tetragonal MnZnGa2 (P4/mmm) by mBEEF -> density of states within about 0.4 eV of the Fermi level 0.265 states/eV per atom, largest spin moment on one atom 3.619 μB
orthorhombic Au13Ag3 (Amm2), neutral vacancy on the Au sublattice (site 1 of 7), 32-atom supercell, Au-rich conditions by r²SCAN -> formation energy 0.62 eV
tetragonal Ti2RuAu (P4/mmm), (110) slab, 8.6 Å thin film by HSE06 (remark: doubtful: it includes the strain energy of another functional's geometry) -> surface energy 1.82 J/m²
cubic ZrPtPdIn (F-43m), (110) slab, 9.3 Å thin film by HSE06 (remark: doubtful: it includes the strain energy of another functional's geometry) -> surface energy 1.42 J/m²
C15 TaCo2 (Fd-3m), substitutional Ru on the Ta site, 1/8 substitution by PBEsol -> density of states within about 0.4 eV of the Fermi level 1.407 states/eV per atom, spin polarisation near the Fermi level -10.67 %, net spin moment of the cell 4.632 μB, largest spin moment on one atom 0.315 μB
hexagonal Zr6TiBi2 (P-62m), substitutional Hf on the Zr site (14-fold site), with 5.56% hafnium by PBEsol+DMFT -> largest lasting moment of a d shell in the paramagnet 0.109 μB, largest instantaneous moment of a d shell 1.645 μB
Ta2O5 (Cmmm) by TPSS -> calculated widest gap near the Fermi level 2.202 eV, calculated gap between filled and empty levels 2.202 eV [expt.: Ta2O5 (phase not stated): band gap 4.0 eV (approximate)]
YScCu2O4 (P-3m1), (11-20) surface, 8.4 Å film by LDA (remark: doubtful: it includes the strain energy of another functional's geometry) -> surface energy 1.12 J/m²
Mg3Y4Bi (R-3m), (11-20) surface, 13.3 Å film by PBEsol -> density of states within about 0.2 eV of the Fermi level 1.049 states/eV per atom
TiRh, thin (001)-oriented layer, thickness ≈ 8 Å, Ni substituted for the outermost Rh by LDA -> work function 3.68 eV
rhombohedral Hf3Ti4N7 (R-3m), substitutional C on the N site (site 1 of 4), with 14.3% carbon by optPBE-vdW -> density of states within about 0.4 eV of the Fermi level 0.357 states/eV per atom
monoclinic V2SeS3H2 (Pm) by r²SCAN+D3(BJ) -> formation energy -0.73 eV per atom